Simulation summary

According to HISS, regular Si–Si bond near the Si(001)/SiO₂ interface (0.2 Å into the amorphous SiO2 from interface 2, at a site bonded to 1 O + 3 Si, Fermi level at the VBM of Si) (remark: one site in one model; not checked against measurements) has an energy to form charge state 0 from the neutral as-built site of 0.00 eV.